Simulation summary

We ran DFT (PBE) on ReMo in P3m1, no. 156 (pressurized to 16 GPa) and found that its electronic DOS in a window of about ±0.2 eV centered on the Fermi energy is 1.093 states/eV per atom and its average vF is 3.842 10⁵ m/s. We ran PBE+D3(BJ) on TaSTe in R3m and found that its electronic DOS in a window of about ±0.2 eV centered on the Fermi energy is 0.970 states/eV per atom and its average vF is 2.186 10⁵ m/s. When AlNi₃Fe₃Sb in Amm2, no. 38 ((001) plane strained biaxially by +1.5%) is calculated with r2SCAN meta-GGA, the electronic DOS in a window of about ±0.2 eV centered on the Fermi energy is 0.788 states/eV per atom, the spin polarization near the Fermi level is -51.65 % and the maximum atom-resolved spin moment is 2.638 μB. When Mg5LaY4 in P4/mmm (-0.5% uniaxial strain along [100]) is calculated with DFT (PBE), the electronic DOS in a window of about ±0.2 eV centered on the Fermi energy is 1.236 states/eV per atom, the strain energy is 0.031 meV per atom and the uniaxial stress (+ tensile, − compressive) is -0.094 GPa. When TiSe in P63/mmc (+2.4% biaxial strain in the (0001) plane) is calculated with DFT (PBEsol), the electronic DOS in a window of about ±0.2 eV centered on the Fermi energy is 0.712 states/eV per atom, the average vF is 2.546 10⁵ m/s, the strain energy is 10.73 meV per atom and the half-trace of the in-plane stress tensor (compression negative) is 4.015 GPa. We ran DFT (PBE) on TiAl3N4 in P-43m and found that its electronic DOS in a window of about ±0.2 eV centered on the Fermi energy is 0.522 states/eV per atom. When Ni₃CoGeSi₃ in Pm, no. 6 ((010) plane strained biaxially by +1%) is calculated with DFT (PBEsol), the electronic DOS in a window of about ±0.2 eV centered on the Fermi energy is 0.293 states/eV per atom, the strain energy is 0.645 meV per atom and the half-trace of the in-plane stress tensor (compression negative) is 0.789 GPa. We ran WC on Ti₃CN₂ in I4/mmm, no. 139 (using the Hf₃CN₂ cell parameters) and found that its electronic DOS in a window of about ±0.2 eV centered on the Fermi energy is 0.442 states/eV per atom.